{"compound": "MgPtIn", "system": "slab cut parallel to the (110) plane, about 11 Å thick, with lead in place of the outermost indium", "method": "WC", "work function [eV]": 4.09}
{"compound": "Pd8AuIn2 (001) surface", "space_group": "Immm, orthorhombic", "system": "18.0 Å thin film", "method": "r2SCAN+SOC", "work function [eV]": 4.75}
{"compound": "TiPd2In (110) surface", "space_group": "Fm-3m, cubic", "system": "11.2 Å thin film", "method": "r2SCAN+rVV10+SOC", "work function [eV]": 4.43}
{"compound": "MgFe4Sn6 (001) surface", "space_group": "I-42m, tetragonal", "system": "9.5 Å thin film", "method": "r2SCAN+rVV10", "work function [eV]": 4.56}
{"compound": "TiRhZn", "space_group": "P-3m1", "system": "(11-20) surface, 4.3 Å film", "method": "HSE06", "work function [eV]": 3.93}
{"compound": "Co3Si (111) surface", "space_group": "Pm-3m, cubic", "system": "11.9 Å thin film", "method": "PBEsol", "work function [eV]": 4.95}
{"compound": "TiPt (001) surface", "space_group": "Pnma, orthorhombic", "system": "8.2 Å thin film", "method": "TM", "work function [eV]": 4.02}
{"compound": "V5MnRu4 (101) surface", "space_group": "P4/mmm, tetragonal", "system": "11.5 Å thin film", "method": "BEEF-vdW", "work function [eV]": 4.18}